Calculated properties

r2SCAN linear response, Monte Carlo run on tetragonal CsFeZnP2 [I-4m2, tetragonal] finished: Néel temperature from linear-response theory = 677 K